First-principles data

According to PET-OMat-S (machine-learned potential), Ge3Se4Sn [C2/m] (-1% biaxial strain in the (001) plane) has a strain energy of 1.487 meV per atom and a mean in-plane stress σ_∥ (positive = tensile) of -0.994 GPa.

At the PET-OMat-S+D3(BJ) (machine-learned potential) level, yttrium sesquichloride [C2/m] (+2.4% biaxial strain in the (001) plane) shows a strain energy of 4.859 meV per atom and a mean in-plane stress σ_∥ (positive = tensile) of 1.229 GPa.

At the Stillinger-Weber (force field) level, Cd3HgS3Se [P3m1] (+1.2% shear strain between [1-100] and [11-20]) shows a strain energy of 0.412 meV per atom and a shear stress of 0.413 GPa.

According to DFT (PBE), GeN4Si2 [Cc] (+1.6% uniaxial strain along [100], other dimensions held) (remark: doubtful) has a strain energy of 2.618 meV per atom.

According to SevenNet-0 (machine-learned potential), C5NbSi4 [I-4m2] (+1% uniaxial strain along [001], other dimensions held) has a strain energy of 0.977 meV per atom and an axial stress under uniaxial loading (tensile positive) of 2.783 GPa.

According to LAK, chromium nitride [I4/mmm] (-2.4% uniaxial strain along [110]) (remark: doubtful: it includes the strain energy of another functional's geometry) has a strain energy of 25.87 meV per atom.

According to DFT (PBEsol), GeSi3O8 [C2/m] (+2.4% biaxial strain in the (001) plane) (remark: doubtful) has a strain energy of 15.02 meV per atom.

According to PET-OMAD-S (machine-learned potential), F8HfNa3 [Cmcm] (-3% biaxial strain in the (010) plane) has a strain energy of 6.855 meV per atom and a mean in-plane stress σ_∥ (positive = tensile) of -2.489 GPa.

At the r²SCAN+rVV10 level, Mo4SSe3Te4 [Pm] (-2.4% uniaxial strain along [010], other dimensions held) shows a strain energy of 7.129 meV per atom and an axial stress under uniaxial loading (tensile positive) of -4.157 GPa.

At the DFT (PBEsol) level, HZO [P21] (-1.2% biaxial strain in the (001) plane) shows a strain energy of 4.610 meV per atom and a mean in-plane stress σ_∥ (positive = tensile) of -5.165 GPa.

At the SevenNet-l3i5 (machine-learned potential) level, Mg8S7Se [P3m1] (-1% uniaxial strain along [1-100]) shows a strain energy of 0.397 meV per atom and an axial stress under uniaxial loading (tensile positive) of -0.537 GPa.

At the DFT (PBE) level, cubic BaTiO3 [Pm-3m] (-0.8% biaxial strain in the (001) plane) shows a strain energy of 1.846 meV per atom and a mean in-plane stress σ_∥ (positive = tensile) of -2.599 GPa.